Simulation summary

1. bare α-Al2O3(0001), surface Al atom (bonded to 5 O; 1.5 Å below the adsorbate-free surface's top heavy atom) beside intact adsorbed WF6, coverage 0.73 per nm²: PBEsol ΔSCF on r²SCAN+rVV10 geometries (remark: its lab check passed, but had no case like this; partly dissociated, with a bond stretched by over 18%; its calibration, in a metal, may not carry over; at best metastable, as a reacted form is lower; a bond of the surface opens) Al 2p3/2 binding energy (referenced to the vacuum level of the adsorbate-free surface, calibrated to one measured line) 78.72 eV
2. clean RuAl(110) surface, surface Al atom (bonded to 6 Ru and 3 Al, and to Cl of the adsorbate; level with the adsorbate-free surface's top heavy atom) beside reacted SiMe3Cl (split into C2H6Si (on Ru), CH3 (on Ru) and Cl (on Al and Ru)), adsorbate coverage of 1.00 per nm²: PBEsol ΔSCF on r²SCAN+rVV10 geometries (remark: its lab check passed, but had no case like this; its calibration, in a metal, may not carry over; other products may be lower) Al 2p3/2 BE (vs. EF, one-point calibration to experiment) 72.28 eV